Calculated properties

A two-dimensional (2D) nanosheet of C (in-plane ε_xx = ε_yy = -2.4%) was studied in DFT (PBEsol), where its lowest optical-branch frequency at the BZ center (negative for an imaginary mode) equals 865.1 cm^-1. ZrPtSi (No. 216) was studied in DFT-LDA, where its lowest optical-branch frequency at the BZ center (negative for an imaginary mode) equals 217.7 cm^-1.